First-principles data

Crystal, Case, Method, Remark, Bond length O-W [Å], Bond length O-Ru (to the surface) [Å], Height above the adsorbate-free surface's top heavy atom [Å]
bare Ru(0001), "O atom (in Cl3OW; bonded to W, and to Ru of the surface) of reacted WOCl4 (split into Cl3OW (on Ru) and Cl (on Ru)), coverage 0.99 per nm²", r²SCAN+rVV10, other products may be lower, 1.76, 2.11, 2.1